Computed values

an extra Ru atom in amorphous Ti38B25N37, relaxed from the largest voids, mean over sites
functional: DFT-r2SCAN
remark: this method missed its lab check; a learned potential made the glass; single hops understate the barrier to diffusion
barrier of the easiest single hop: 1.67 eV
solution energy at the easiest hop's saddle (against bulk Ru): 2.24 eV